DFT results

Q: What does r2SCAN+rVV10 give for a single Nb adatom at a close-packed step of Ir(100)?
A: The distance to the nearest Ir atom (at the step's foot) is 2.51 Å, the Bader charge (at the step's foot) is 1.37 e and the magnitude of its Hirshfeld spin moment (at the step's foot) is 0.00 μB.